HSE06 run on O6 Ti2 V1 [P4_2/mnm], neutral vacancy on the O sublattice (site 1 of 2), 36-atom cell (remark: doubtful) finished: computed largest eigenvalue gap in the neighborhood of the Fermi level = 0.923 eV
HSE06 run on Hg1 Mg1 S1 Te3 Zn2 [Amm2] finished: electron effective mass = 0.11 mₑ
SevenNet-0 (machine-learned potential) run on Mg3 O4 Zn1 [Pm] finished: E_f = -2.36 eV atom⁻¹
LDA run on ScAsS [P4/nmm], (100) surface, 9.1 Å film (remark: doubtful: it includes the strain energy of another functional's geometry) finished: surface energy = 1.17 J/m2
PBEsol run on In1 Te1(101) [I4/mcm], 10.8 Å film finished: surface energy = 0.42 J/m2
HSE06 run on Ag2 Cd1 Se1 Si1 Te3(010) [Cm], 13.1 Å film finished: mean nearest-neighbour (NN) spacing = 2.534 Å, slab thickness between the outermost nuclei = 13.14 Å, separation of the closest pair of atoms = 2.311 Å
SCAN+rVV10 run on Ag1 Au3 [Cmmm], neutral native Ag interstitial, 32-atom cell, Au-rich (remark: doubtful: it includes the strain energy of another functional's geometry) finished: E_form = 2.92 eV
SOGGA run on Hf2 Te1 [C2/m] finished: density of states N(E) averaged over approximately E_F ± 0.4 eV = 0.745 states/eV per atom